{"formula": "AsMnPd5", "sg": "P4/mmm", "xc": "v2-sregTM", "remark": "not the ground state", "near-Fermi-level density of states (DOS, window half-width ≈ 0.4 eV) [states/eV per atom]": 0.385, "largest on-site spin moment [Bohr magnetons]": 4.043}
{"formula": "Al7CoNb2Ti2", "sg": "Imm2", "xc": "vdW-DF", "total magnetic moment per atom [μ_B/atom]": 0.1}